Computed values

(10-11) Pd2Ni3 surface (R-3m), 4.5 Å film
functional: r2SCAN+rVV10
magnetic moment per atom: 0.64 μB/atom